Simulation summary

Crystal & Space group & Case & Functional & Remark & E$_{form}$ [eV] \\
\hline
cubic lithium sulfide & - & neutral Li vacancy, supercell of 48 atoms, under sulfur-rich conditions & SevenNet-0 (machine-learned potential) & - & -0.04 \\
hexagonal TaNbW$_2$Se$_8$ & P$\bar{6}$m2 & neutral native Ta interstitial, 36 atoms per supercell, pure elements as reference & SevenNet-l3i5 (machine-learned potential) & doubtful: it includes the strain energy of another functional's geometry & 1.10 \\
sulvanite-type copper vanadium selenide & - & neutral Cu vacancy, 32 atoms per supercell, pure elements as reference & DFT (PBEsol) & - & 1.07 \\
Ga4AlAs5 & R3m & neutral Al-on-Ga antisite (site 3 of 4), 40-atom cell, from the pure elements & SevenNet-l3i5 (machine-learned potential) & - & -0.32 \\
monoclinic BTO (BaTiO$_3$) & Pm & neutral Ti vacancy, 30 atoms per supercell, pure elements as reference & DFT (PBE) & - & 13.81 \\
tetragonal zinc sulphide (ZnS) & P4$_2$/mnm & neutral S vacancy, supercell of 32 atoms, under sulfur-rich conditions & PET-OMat-S+D3(BJ) (machine-learned potential) & - & 3.56 \\
trigonal InAlSbAs & P3m1 & neutral Al vacancy (next to 4 As), 36 atoms per supercell, pure elements as reference & r2SCAN meta-GGA & doubtful & 3.36 \\
trigonal magnesium sulfide (MgS) & P3m1 & neutral Mg vacancy (site 6 of 8), supercell of 64 atoms, under magnesium-rich conditions & DFT (PBE) & - & 5.80 \\
hexagonal NbMoS$_4$ & P$\bar{6}$m2 & neutral O in an interstitial position, 24 atoms per supercell, pure elements as reference & DFT-LDA & doubtful: it includes the strain energy of another functional's geometry & -0.97 \\
WGe2 & I4/mmm & neutral W-on-Ge antisite, 27-atom cell, W-rich & r2SCAN+rVV10 & doubtful: it includes the strain energy of another functional's geometry & 2.58 \\
SnPtS2Se2 & P-3m1 & neutral S vacancy, 24-atom cell, from the pure elements & PBE+D3(BJ) & - & 1.78 \\
trigonal Ti$_3$CN$_2$ & P$\bar{3}$m1 & neutral C vacancy, 24 atoms per supercell, pure elements as reference & r2SCAN meta-GGA & - & 1.47 \\
tetragonal TiWAl$_6$ & P4/mmm & neutral Ti vacancy, 32 atoms per supercell, pure elements as reference & MACE-MPA-0 (machine-learned potential) & - & 2.72 \\
calcite calcium carbonate & - & neutral C vacancy, 30 atoms per supercell, pure elements as reference & r2SCAN meta-GGA & - & 7.03 \\
tetragonal ordered Ge$_{0.5}$Si$_{2.5}$N$_4$ & I$\bar{4}$ & neutral N vacancy (next to 1 Ge and 2 Si), 28 atoms per supercell, pure elements as reference & DFT-LDA & doubtful: it includes the strain energy of another functional's geometry & 4.62 \\
hexagonal NbSSe & P$\bar{6}$m2 & neutral Nb vacancy (next to 6 S), 24 atoms per supercell, pure elements as reference & DFT-LDA & doubtful: it includes the strain energy of another functional's geometry & 5.96 \\